Calculated properties

Q: What does r²SCAN give for amorphous Al40Mg31Si29 oxide (remark: a learned potential made the glass)?
A: The static relative permittivity ε_r is 7.930.

Task: estimate the r²SCAN result for amorphous indium tin silicon gallium oxide (Sn/(In+Sn+Si+Ga) = 0.24, Si/(In+Sn+Si+Ga) = 0.14, Ga/(In+Sn+Si+Ga) = 0.11) (remark: a learned potential made the glass).
Answer: static relative permittivity ε_r 14.103